First-principles data

| Compound | Symmetry | Case | Method | Position of the strongest Raman peak between 700 and 1400 cm⁻¹ [1/cm] | Raman scattering efficiency of the strongest peak in the 700–1400 cm⁻¹ range [10⁻⁹ per cm and steradian] | Raman efficiency summed over all non-longitudinal modes between 700 and 1400 cm⁻¹ [10⁻⁹ per cm and steradian] | Raman area ratio A_peak/A_total (strongest peak within 700–1400 cm⁻¹ over full spectrum) [%] | Maximum phonon frequency ω_max at the Gamma point (no NAC) [1/cm] |
|---|---|---|---|---|---|---|---|---|
| monoclinic TiO(SeO4) | No. 14 | window: 700 1400 | r2SCAN+rVV10 | 707 | 3828.2 | 4517.5 | 62 | 1005 |